Calculated properties

Ga3AlN4 (space group P3m1), -1.6% uniaxial strain along [0001]
functional: r2SCAN
average electron effective mass: 0.22 mₑ

InAl₂P₂As (space group P3m1, no. 156)
functional: r2SCAN
average electron effective mass: 0.38 mₑ

CaS2C2O6Br6 (space group R-3)
functional: r2SCAN+D3(BJ)
average electron effective mass: 1.12 mₑ

BeAg₂GeO₄ (space group I4̄, no. 82)
functional: r2SCAN
atomic volume: 12 Å³/atom